r²SCAN+rVV10 gives rucklidgeite (PbBi₂Te₄) (temperature: 300) a κL along c at 300 K (r2SCAN-BTE) of 0.73 W/m·K.